First-principles data

## the reaction CH3C(CH)C(CH2)CH3* + O* → CH3C(CH)C(CH)CH3* + OH* on Ru(10-11)
rev-vdW-DF2 results
remark: not checked against measurements
reaction energy (each species adsorbed separately): 0.03 eV

## reaction Rh(acac)(CO)2* + H* → Rh(CO)2* + Hacac* on Rh(211), Hacac: acetylacetone (enol), acac: acetylacetonate
r2SCAN+rVV10//rev-vdW-DF2 results
remark: this method puts whole depositions too far uphill; the slab's lower magnetic state isn't used
reaction energy (each species adsorbed separately): 0.00 eV

## the reaction cyclo[CH(CH2CH3)CH2CH2CH2CH2]* → cyclo[C(CH2CH3)CH2CH2CH2CH2]* + H* on Co(0001)
r2SCAN+rVV10//rev-vdW-DF2 results
remark: not checked against measurements
reaction energy (each species adsorbed separately): 0.57 eV

## loss of one H atom from adsorbed CH2C(CH)OH to the Ni(111) surface, leaving CH2C(CH)O* and H*
optB88-vdW//rev-vdW-DF2 results
remark: not checked against measurements
reaction energy (each species adsorbed separately): 0.05 eV

## reaction Co(NO)* → Co* + NO* on Si-terminated CoSi2(111) precovered with 2.7 Co per nm², cell cross-section 1.12 nm^2
RPBE//rev-vdW-DF2 results
remark: this method puts whole depositions too far uphill; the program warned about an electronic state
reaction energy (each species adsorbed separately): -0.08 eV

## the reaction CH3CH(CH2)CH3* → CH3C(CH2)CH3* + H* on Al-terminated θ-CuAl2(001)
r2SCAN+rVV10//rev-vdW-DF2 results
remark: not checked against measurements
reaction energy (each species adsorbed separately): 0.19 eV

## Cu2O(100) surface bearing 5.6 bridging OH groups per nm², representing the native oxide of copper, reaction Ru(tmm)(CO)3 → Ru(tmm)(CO)2* + CO (Ru(tmm)(CO)3 = tricarbonyl(trimethylenemethane)ruthenium) at a full inhibitor layer of acetylacetone (enol) (bound by Hacac + OH* → C5H7O2* + H2O; 2.8 per nm²), simulation cell cross-section 1.43 nm²
HSE06-D3(BJ)//r2SCAN+rVV10 results
remark: not checked against measurements
reaction energy (from the separated reactants to the adsorbed products): 2.55 eV
reaction energy (from the separated reactants to the separated products): 2.57 eV

## bare W(110) surface, reaction HfI4 → HfI4* (between the inhibitors) at a full inhibitor layer of pyridine (bound by pyridine → C5H4N* + ½ H2; 4.7 per nm²), less one molecule per cell,, simulation cell cross-section 1.48 nm²
optB88-vdW//r2SCAN+rVV10 results
remark: not checked against measurements; the inhibitors move aside, over an unknown barrier
reaction energy (from the separated reactants to the adsorbed products): -1.37 eV

## surface reaction HCOOH* + Br* ⟶ HCOO* + HBr* on the Mo(110) slab
rev-vdW-DF2 results
remark: not checked against measurements
reaction energy (each species adsorbed separately): 1.42 eV

## the reaction Pt(MeCp)(CH3)* → Pt(MeCp)* + CH3* on Pt(111)
rev-vdW-DF2 results
remark: this method puts whole depositions too far uphill
reaction energy (each species adsorbed separately): -0.06 eV

## rearrangement of adsorbed Ta(NH)F to adsorbed Ta(HF)N on the N-terminated (10-11) surface of ε-TaN
r2SCAN+rVV10//rev-vdW-DF2 results
remark: this method puts whole depositions too far uphill
reaction energy (each species adsorbed separately): 3.23 eV

## otherwise clean Si(001)-2×1, reaction Ga(CH3)2* → GaCH3* + CH3* (decomposition of an adsorbed fragment; the group's CH3 moves to a surface Si atom that is three or more bonds from its site, and its Ga atom bonds to a surface Si atom that is two bonds from its site) at the two atoms of one dimer (Si-Ga(CH3)2 and Si-CH3), 2.36 nm² cell
rev-vdW-DF2//r2SCAN+rVV10 results
remark: not checked against measurements; a state with two lone dangling bonds may have a lower, spin-polarized form
reaction energy: -0.94 eV

## reaction CH3OH* → CH2OH* + H* on Ru/Si-terminated CsCl-type RuSi(110)
r2SCAN+rVV10//rev-vdW-DF2 results
remark: not checked against measurements
reaction energy (each species adsorbed separately): 0.56 eV

## loss of one H atom from adsorbed CH2CCH2 to the Ir(211) surface, leaving CH2CCH* and H*
optB88-vdW//rev-vdW-DF2 results
remark: not checked against measurements
reaction energy (each species adsorbed separately): -0.32 eV

## otherwise adsorbate-free Ge(001)-(2×1), reaction GeH3* → GeH2* + H* (decomposition of an adsorbed fragment; the group's H moves to a surface Ge atom that is three or more bonds from its site, and its Ge atom bonds to a surface Ge atom that is two bonds from its site) at the two atoms of one dimer (Ge-GeH3 and Sn-H), periodic surface cell, 2.56 nm²
HSE06-D3(BJ)//r2SCAN+rVV10 results
remark: not checked against measurements
reaction energy (to the product, at the best site found): -0.31 eV

## SiH3SiH2SiH2* → SiH2SiH2* + SiH3* on the Si-terminated ZrSi2(021) surface (c < a < b)
rev-vdW-DF2 results
remark: not checked against measurements
reaction energy (each species adsorbed separately): -1.63 eV